## LaMnGe2 (P21/m)
DFT (r2SCAN) results
Ge 4s orbital occupancy per atom: 1.4
centre of gravity of the occupied Ge 4s states with respect to the Fermi energy: -8.88 eV
Ge 4p orbital occupancy per atom: 3.0
centre of gravity of the occupied Ge 4p states with respect to the Fermi energy: -2.97 eV

## Th₂N₂Se (#164)
DFT (r2SCAN) results
Se 4p orbital occupancy per atom: 4.6
occupied Se 4p band center relative to the valence band maximum: -2.08 eV

## ZrZn2Ga3 (Cmmm)
DFT (r2SCAN) results
Zr 4d orbital occupancy per atom: 3.5
centre of gravity of the occupied Zr 4d states with respect to the Fermi energy: -2.42 eV
Zn 3d orbital occupancy per atom: 9.9
centre of gravity of the occupied Zn 3d states with respect to the Fermi energy: -7.93 eV
Ga 4s orbital occupancy per atom: 1.2
centre of gravity of the occupied Ga 4s states with respect to the Fermi energy: -6.76 eV

## VSnNaO₅ (#15)
DFT (r2SCAN) results
O 2p orbital occupancy per atom: 4.9
occupied O 2p band center relative to the valence band maximum: -2.23 eV

## C₁₆H₁₀Cu₃N₇S₃ (#1)
r²SCAN+rVV10 results
Cu 3d orbital occupancy per atom: 9.7
occupied Cu 3d band center relative to the valence band maximum: -1.50 eV
C 2p orbital occupancy per atom: 2.5
occupied C 2p band center relative to the valence band maximum: -6.23 eV
N 2p orbital occupancy per atom: 3.5
occupied N 2p band center relative to the valence band maximum: -5.88 eV

## SnTi₃C₂ MAX phase (#194)
DFT (r2SCAN) results
Ti 3d orbital occupancy per atom: 2.8
centre of gravity of the occupied Ti 3d states with respect to the Fermi energy: -2.91 eV
Sn 5s orbital occupancy per atom: 1.4
centre of gravity of the occupied Sn 5s states with respect to the Fermi energy: -7.85 eV
Sn 5p orbital occupancy per atom: 2.9
C 2p orbital occupancy per atom: 3.4

## NaCl-type CeTe
r²SCAN+rVV10 results
Ce 5d orbital occupancy per atom: 2.1
Ce 4f orbital occupancy per atom: 1.3
centre of gravity of the occupied Ce 4f states with respect to the Fermi energy: -0.62 eV
Te 5s orbital occupancy per atom: 1.6
centre of gravity of the occupied Te 5s states with respect to the Fermi energy: -12.26 eV
Te 5p orbital occupancy per atom: 4.4

## Al₄AuFe₃ (#123)
DFT (r2SCAN) results
Fe 3d orbital occupancy per atom: 7.0
centre of gravity of the occupied Fe 3d states with respect to the Fermi energy: -1.89 eV
Au 5d orbital occupancy per atom: 9.5
centre of gravity of the occupied Au 5d states with respect to the Fermi energy: -6.18 eV
Al 3p orbital occupancy per atom: 2.4
centre of gravity of the occupied Al 3p states with respect to the Fermi energy: -4.20 eV

## Zn2Sc2O5 (R3m)
DFT (r2SCAN) results
Zn 3d orbital occupancy per atom: 9.9
occupied Zn 3d band center relative to the valence band maximum: -4.25 eV
Sc 3d orbital occupancy per atom: 1.2
occupied Sc 3d band center relative to the valence band maximum: -3.10 eV
O 2p orbital occupancy per atom: 5.1
occupied O 2p band center relative to the valence band maximum: -2.44 eV

## SnCs₂I₅Cl (#107)
r²SCAN+rVV10 results
Cs 5p orbital occupancy per atom: 6.0
occupied Cs 5p band center relative to the valence band maximum: -7.40 eV
Sn 5s orbital occupancy per atom: 1.3
occupied Sn 5s band center relative to the valence band maximum: -7.56 eV
Sn 5p orbital occupancy per atom: 2.1
I 5p orbital occupancy per atom: 5.4

## VSm₇O₄Se₈ (#55)
DFT (r2SCAN) results
Sm 5d orbital occupancy per atom: 1.4
occupied Sm 5d band center relative to the valence band maximum: -3.34 eV
V 3d orbital occupancy per atom: 3.3
occupied V 3d band center relative to the valence band maximum: -2.06 eV
O 2p orbital occupancy per atom: 4.9
occupied O 2p band center relative to the valence band maximum: -4.13 eV

## Y6AsTe2Se3 (C2/m)
r²SCAN+rVV10 results
Y 4d orbital occupancy per atom: 2.2
As 4s orbital occupancy per atom: 1.5
centre of gravity of the occupied As 4s states with respect to the Fermi energy: -11.59 eV
As 4p orbital occupancy per atom: 3.9
centre of gravity of the occupied As 4p states with respect to the Fermi energy: -3.48 eV
Te 5s orbital occupancy per atom: 1.6

## Eu₅Si₃H (#97)
DFT (r2SCAN) results
Eu 5d orbital occupancy per atom: 1.5
centre of gravity of the occupied Eu 5d states with respect to the Fermi energy: -2.23 eV
Eu 4f orbital occupancy per atom: 6.8
centre of gravity of the occupied Eu 4f states with respect to the Fermi energy: -0.35 eV
Si 3p orbital occupancy per atom: 3.0
centre of gravity of the occupied Si 3p states with respect to the Fermi energy: -1.62 eV

## Pt₂Rh₈Fe (#12)
DFT (r2SCAN) results
Fe 3d orbital occupancy per atom: 6.4
centre of gravity of the occupied Fe 3d states with respect to the Fermi energy: -3.67 eV
Rh 4d orbital occupancy per atom: 8.2
centre of gravity of the occupied Rh 4d states with respect to the Fermi energy: -2.95 eV
Pt 5d orbital occupancy per atom: 8.8
centre of gravity of the occupied Pt 5d states with respect to the Fermi energy: -3.85 eV

## Pd2CuBi (Fm-3m)
DFT (r2SCAN) results
Pd 4d orbital occupancy per atom: 9.4
centre of gravity of the occupied Pd 4d states with respect to the Fermi energy: -3.03 eV
Cu 3d orbital occupancy per atom: 9.8
centre of gravity of the occupied Cu 3d states with respect to the Fermi energy: -2.35 eV
Bi 6s orbital occupancy per atom: 1.7
centre of gravity of the occupied Bi 6s states with respect to the Fermi energy: -11.32 eV

## AuPtRb₂O₄ (#38)
DFT (r2SCAN) results
Rb 4p orbital occupancy per atom: 6.0
occupied Rb 4p band center relative to the valence band maximum: -10.40 eV
Pt 5d orbital occupancy per atom: 8.0
occupied Pt 5d band center relative to the valence band maximum: -2.72 eV
Au 5d orbital occupancy per atom: 8.7
occupied Au 5d band center relative to the valence band maximum: -4.74 eV